Calculated properties

hexagonal SiGe (space group P-6m2), biaxially strained by -1.5% in the (10-10) plane; MACE-MPA-0 (machine-learned potential); volume per atom 21.4 Å3/atom